When Bi_{Si} in hexagonal Zr6MnSi2 (space group P-62m) (25% Bi) is calculated with LDA, the average DOS within approximately ±0.4 eV of the Fermi level is 1.074 states/eV per atom.
When the (100) facet of monoclinic BaCoTe2O8 (space group C2/m) (8.4 Å film) is calculated with r2SCAN+rVV10 (remark: doubtful: it includes the strain energy of another functional's geometry), the surface formation energy is 0.50 J/m².